Simulation summary

Formula  Space group  Case  Functional  Remark  Energy of substitution [eV]
Sr₂MgAu₄Si₃ (strontium magnesium gold silicide)  P4̄m2, No. 115  Ni replacing Si (Ni_Si) (4-fold site), substituted fraction x = 1/12  r2SCAN+rVV10  doubtful  1.37
B₂CoFe₄Si  Fmmm, No. 69  P replacing B (P_B), substituted fraction x = 1/8  r2SCAN meta-GGA  -  0.17
S₄Se₂Zr₃  P3̄m1, No. 164  P replacing Se (P_Se), substituted fraction x = 1/14  rVV10  -  1.95
La₃ScO (lanthanum scandium oxide)  R3̄m, No. 166  N replacing O (N_O), substituted fraction x = 1/7  SevenNet-l3i5 (machine-learned potential)  -  3.20